Computed values

| Formula | Space group | Method | Result |
|---|---|---|---|
| TaAgCs2Te4 | Fddd | r2SCAN+rVV10 | elastic shear modulus 5.1 GPa; E 13.7 GPa |
| Si3B3O9N | R32 | r2SCAN | bulk modulus B_0 41 GPa |